DFT results

DD-r²SCAN gives interstitial Cu in α-quartz SiO2 (space group P3221) (net spin 0 μB at charge +1 and 1 μB at charge 0) (remark: one charge is never the lowest (negative U); one vibration describes it poorly; such values missed their lab check) a dimensionless Huang–Rhys coupling constant S for the defect relaxing in charge state +1 from its charge 0 geometry of 150, an effective phonon energy at charge +1, +1/0 configuration coordinate of 20 meV, an effective phonon energy at charge 0, +1/0 configuration coordinate of 18 meV and an emission linewidth at 0 K for hole capture by the 0 charge state of 0.65 eV.